α-quartz silica (space group P3_221), arsenic-for-silicon substitution paired with an arsenic-for-silicon substitution (As(Si)–As(Si)), spin-1/2 center with charge +1 and roughly C1 symmetry by DD-PBE0 on HSE06 geometries (remark: this charge is never the stable one) -> summed spin population Σρ(As) 0.39 electrons, summed spin population Σρ(O) 0.60 electrons, summed spin population Σρ(Si) 0.01 electrons
o-hafnium oxide (space group Pca2_1), missing oxygen atom paired with a nitrogen-for-oxygen substitution (v(O)–N(O)), most stable configuration of each charge state by DD-r2SCAN (remark: not checked against measurements) -> relaxation volume ΔV_rel of the 0 charge state 0.7 Å³
pristine W(110), reaction HfCp(NMe2)3 → Hf(C5H5)(NMe2)2* + NMe2* (HfCp(NMe2)3 = (cyclopentadienyl)tris(dimethylamido)hafnium) at a full inhibitor layer of methanesulfonic acid (bound by MeSO3H → CH3SO3* + ½ H2; 6.1 per nm²), supercell area 1.48 nm², p_gas = 10 Pa by transition-state theory on r2SCAN+rVV10 (remark: not checked against measurements; a surface atom is drawn up, over an unknown barrier; from a constrained structure, not a true saddle; its electronic state is in doubt; with estimated vibrations) -> log10 of the pre-exponential factor for the reaction from the adsorbed state in s⁻¹ at 250 °C 8.2, log10 of the first-order rate constant for reaction of the adsorbed species, in s⁻¹, at 250 °C -68.4
orthorhombic rhodium silicide by TASK (remark: not checked against measurements) -> a-axis ρ₀λ figure of merit in the constant-mean-free-path approximation 108 ×10⁻¹⁶ Ω m², ρ₀λ product along b (constant mean free path approximation) 14.5 ×10⁻¹⁶ Ω m², ρ₀λ product along c (constant mean free path approximation) 31.2 ×10⁻¹⁶ Ω m², product of bulk resistivity and electron mean free path, averaged over current directions, with constant mean free path 27.2 ×10⁻¹⁶ Ω m²
one added water molecule (whole or as two hydroxyls) in amorphous InGaZnO4, at a site beside a void where it rests at charge 0 as two hydroxyls, with O bonded to In at 2.15 Å, In at 2.25 Å, Ga at 2.27 Å, and O bonded to Zn at 2.05 Å, Zn at 2.12 Å, In at 2.38 Å, Fermi level at the conduction band minimum, against water vapour by DD-PBE0 (remark: a learned potential made the glass; not checked against measurements, and a related check on crystals missed; without dispersion; one site in one model) -> formation energy at charge 0 -0.34 eV
coincidence interface of Ru(0001) with O-terminated α-quartz SiO2(0001), 13:4 heterointerface supercell, azimuthal angle 13.9°, misfit strain of -0.9% and -0.9% accommodated in SiO2 by DFT-r2SCAN (remark: an idealized interface) -> shortest Ru-O distance across the interface 1.97 angstrom, shortest Ru-Si distance across the interface 2.73 angstrom
gas-phase reaction GaBr3(OH2) → GaBr3 + H2O by r2SCAN-D4//PBE0-D3(BJ) (remark: this method missed its lab check) -> bond dissociation enthalpy (BDE) at 298 K 73.2 kJ mol⁻¹
beta-gallium oxide, sulfur-for-oxygen substitution (S(O)), O site (CN = 3, two octahedral Ga neighbors), charge state 0, defect density 1e20 cm^-3, mean over crystal directions by PBEsol (partly with r2SCAN force constants) + T-matrix and Boltzmann transport (remark: the same calculation in r2SCAN missed its lab check) -> κ_lat at 300 K with the defects modeled as pure mass disorder 16.8 W m⁻¹ K⁻¹, κ_lat at 300 K with the defect modeled as a pure force-constant perturbation 15.9 W m⁻¹ K⁻¹
hcp Ru(10-11) surface with a single Cl adatom per surface supercell, termination with the outermost layer 0.34 Å above the one beneath it, 105 Å² surface supercell by PBEsol + Boltzmann transport (remark: the same calculation in r2SCAN missed its lab check) -> non-specularity 1 − p of electron scattering (0 if specular) 0.633, one surface's contribution to (ρ − ρ0)d in a thick film, averaged over all current directions 5.73 μΩ cm nm, surface-scattering contribution to the resistivity–thickness product per surface, thick-film limit, current along [1-210] 5.41 μΩ cm nm, surface-scattering contribution to the resistivity–thickness product per surface, thick-film limit, current along [10-1-2] 6.05 μΩ cm nm, diffuse scattering cross-section per defect, σ_diff 12.0 Å², defect-induced increase in the resistivity-thickness product, scaled to a defect density of 1 nm⁻² 1.09 μΩ cm nm
SiMe3Cl adsorbed on hydroxylated rutile SnO2(110), with 4.7 terminal OH and 4.7 bridging OH per nm², molecularly adsorbed at 0.78 per nm² by r2SCAN+rVV10 -> E_def(surface) 0.02 eV, adsorbate deformation energy 0.00 eV, interaction energy between the deformed adsorbate and the deformed surface -0.50 eV, non-local dispersion part of the adsorption energy -0.32 eV
gas-phase reaction CH3C(CH3)NCCH → CH3C(CH2)NCCH + H by r2SCAN+rVV10//PBE0-D3(BJ) -> enthalpy change for the reaction at 298 K 332.7 kJ mol⁻¹
amorphous MoO3 surface bearing 4.1 OH groups per square nanometer, a model of the native oxide on Mo metal, reaction HfCp2Me2 → Hf(C5H5)2Me* + Me* (HfCp2Me2 = bis(cyclopentadienyl)dimethylhafnium), simulation cell cross-section 1.46 nm² by rev-vdW-DF2//r2SCAN+rVV10 (remark: not checked against measurements; one patch of a glass that a learned potential made) -> adsorbed-product state energy with respect to the isolated reactants -1.88 eV
the gas-phase reaction HfCl4 + SiH3OH → Hf(OSiH3)Cl3 + HCl, second reactant: a molecular model of a lone silanol, in its smallest model; surface modeled: silica by ωB97M-V//ωB97X-D3(BJ) (remark: not checked against measurements) -> activation enthalpy at 298 K relative to the separated reactants on the singlet surface -7.8 kJ mol⁻¹
gas-phase dissociative attachment (e + Si(SiH3)Cl → SiH3⁻ + SiCl) by r2SCAN-D4//ωB97X-D3(BJ) (remark: not checked against measurements) -> thermochemical onset at 0 K 0.98 eV
gaseous SnH2(NHMe2), name: (dimethylamine)dihydridotin by ωB97M-V//ωB97X-D3(BJ) -> Sn 5p character of the vertically ionized orbital 57 %, Sn 5s character of the vertically ionized orbital 23 %, H 1s character of the vertically ionized orbital 17 %, rms radius of the hole orbital for vertical ionization 1.8 angstrom
amorphous In-Zn oxide (In:Zn = 5:1), O atom (bonded to 3 In and 1 Zn; to 3 In without the defect; 2.71 Å from the defect) at interstitial H (charge -1; as H on metal; nearest metals In at 1.9 Å, In at 2.0 Å, In at 2.7 Å, In at 2.9 Å and In at 3.4 Å) by DFT-r2SCAN (remark: not checked against measurements; a learned potential made the glass; usually not the lowest form at this charge; includes a lasting rearrangement of the glass; without the cell's charged background, about 0.2 eV higher per unit of positive charge; with the core hole its sign may differ) -> initial-state chemical shift of the O 1s binding energy from its mean in the defect-free film -0.31 eV, initial-state ΔBE(O 1s) vs. the same atom without the defect -0.04 eV